{"compound": "hexagonal ZnO", "space_group": "P6_3mc, no. 186", "system": "I2 stacking fault on (0001), ε⊥ = +3% (tension positive), energies as enthalpies at the resulting constant normal stress", "method": "LDA on r2SCAN geometries", "−eΔφ across the fault, going toward the cation face (φ = electrostatic potential) [eV]": -0.103}
{"compound": "CdTe", "space_group": "F-43m", "system": "intrinsic stacking fault on (111), under 2% compressive biaxial strain in the plane", "method": "PBEsol on r2SCAN geometries", "−eΔφ across the fault, going toward the cation face (φ = electrostatic potential) [eV]": -0.002}
{"compound": "cubic AlSb", "space_group": "F-43m, no. 216", "system": "(111) nanotwin three interplanar spacings thick, both interfaces combined", "method": "LDA on r2SCAN geometries", "−eΔφ across the fault, going toward the cation face (φ = electrostatic potential) [eV]": 0.007}
{"compound": "GaAs", "space_group": "F-43m", "system": "extrinsic stacking fault on (111)", "method": "LDA on r2SCAN geometries", "−eΔφ across the fault, going toward the cation face (φ = electrostatic potential) [eV]": -0.007}
{"compound": "cubic InSb", "space_group": "F-43m, no. 216", "system": "coherent twin interface on the (111) plane, rotation twin", "method": "PBEsol on r2SCAN geometries", "−eΔφ across the fault, going toward the cation face (φ = electrostatic potential) [eV]": -0.001}
{"compound": "cubic InP", "space_group": "F-43m, no. 216", "system": "coherent twin interface on the (111) plane, rotational twin, in-plane biaxial tension, ε = +2%", "method": "HSE06 on r2SCAN geometries", "−eΔφ across the fault, going toward the cation face (φ = electrostatic potential) [eV]": 0.029}
{"compound": "cubic GaSb", "space_group": "F-43m, no. 216", "system": "coherent twin interface on the (111) plane, ortho-twin, ε∥ = −2% (biaxial)", "method": "HSE06 on r2SCAN geometries", "−eΔφ across the fault, going toward the cation face (φ = electrostatic potential) [eV]": -0.012}
{"compound": "hexagonal SiC", "space_group": "P6_3mc, no. 186", "system": "extrinsic stacking fault (ESF) on (0001)", "method": "PBEsol on r2SCAN geometries", "−eΔφ across the fault, going toward the cation face (φ = electrostatic potential) [eV]": -0.375}
{"compound": "CdS", "space_group": "F-43m", "system": "twin lamella three spacings thick on (111), both faces together", "method": "PBEsol on r2SCAN geometries", "−eΔφ across the fault, going toward the cation face (φ = electrostatic potential) [eV]": 0.066}
{"compound": "ZnTe", "space_group": "F-43m", "system": "extrinsic stacking fault on (111)", "method": "LDA on r2SCAN geometries", "−eΔφ across the fault, going toward the cation face (φ = electrostatic potential) [eV]": -0.028}
{"compound": "cubic BP", "space_group": "F-43m, no. 216", "system": "(111) nanotwin three interplanar spacings thick, both interfaces combined", "method": "LDA on r2SCAN geometries", "−eΔφ across the fault, going toward the cation face (φ = electrostatic potential) [eV]": -0.098}
{"compound": "AlN", "space_group": "P63mc", "system": "I2 stacking fault on (0001)", "method": "LDA on r2SCAN geometries", "−eΔφ across the fault, going toward the cation face (φ = electrostatic potential) [eV]": -0.559}
{"compound": "cubic GaP", "space_group": "F-43m, no. 216", "system": "extrinsic stacking fault (ESF) on (111)", "method": "PBEsol on r2SCAN geometries", "−eΔφ across the fault, going toward the cation face (φ = electrostatic potential) [eV]": -0.012}
{"compound": "cubic ZnSe", "space_group": "F-43m, no. 216", "system": "extrinsic stacking fault (ESF) on (111)", "method": "LDA on r2SCAN geometries", "−eΔφ across the fault, going toward the cation face (φ = electrostatic potential) [eV]": 0.001}
{"compound": "cubic BN", "space_group": "F-43m, no. 216", "system": "coherent twin interface on the (111) plane, ortho-twin, ε∥ = −2% (biaxial)", "method": "HSE06 on r2SCAN geometries", "−eΔφ across the fault, going toward the cation face (φ = electrostatic potential) [eV]": 0.030}
{"compound": "BAs", "space_group": "F-43m", "system": "intrinsic stacking fault on (111), under 2% tensile biaxial strain in the plane", "method": "LDA on r2SCAN geometries", "−eΔφ across the fault, going toward the cation face (φ = electrostatic potential) [eV]": -0.076}
{"compound": "BeO", "space_group": "P63mc", "system": "I1 stacking fault on (0001), under 3% tensile strain along the plane's normal, counting the work against that constant stress", "method": "LDA on r2SCAN geometries", "−eΔφ across the fault, going toward the cation face (φ = electrostatic potential) [eV]": -0.096}
{"compound": "cubic AlP", "space_group": "F-43m, no. 216", "system": "coherent twin interface on the (111) plane, rotation twin", "method": "HSE06 on r2SCAN geometries", "−eΔφ across the fault, going toward the cation face (φ = electrostatic potential) [eV]": 0.036}
{"compound": "hexagonal CdSe", "space_group": "P6_3mc, no. 186", "system": "twin-like I3 (T2) stacking fault on (0001) planes", "method": "HSE06 on r2SCAN geometries", "−eΔφ across the fault, going toward the cation face (φ = electrostatic potential) [eV]": -0.056}
{"compound": "cubic AlAs", "space_group": "F-43m, no. 216", "system": "coherent twin interface on the (111) plane, rotational twin, in-plane biaxial tension, ε = +2%", "method": "HSE06 on r2SCAN geometries", "−eΔφ across the fault, going toward the cation face (φ = electrostatic potential) [eV]": 0.035}
{"compound": "cubic BeTe", "space_group": "F-43m, no. 216", "system": "(111) nanotwin three interplanar spacings thick, both interfaces combined", "method": "LDA on r2SCAN geometries", "−eΔφ across the fault, going toward the cation face (φ = electrostatic potential) [eV]": -0.051}
{"compound": "InAs", "space_group": "F-43m", "system": "intrinsic stacking fault on (111), under 2% tensile biaxial strain in the plane", "method": "HSE06 on r2SCAN geometries", "remark": "the cell has little or no gap", "−eΔφ across the fault, going toward the cation face (φ = electrostatic potential) [eV]": 0.040}
{"compound": "hexagonal InN", "space_group": "P6_3mc, no. 186", "system": "I1 stacking fault on (0001), εxx = εyy = +2%, with x and y in the plane", "method": "LDA on r2SCAN geometries", "−eΔφ across the fault, going toward the cation face (φ = electrostatic potential) [eV]": -0.122}
{"compound": "GaN", "space_group": "F-43m", "system": "intrinsic stacking fault on (111)", "method": "PBEsol on r2SCAN geometries", "−eΔφ across the fault, going toward the cation face (φ = electrostatic potential) [eV]": 0.164}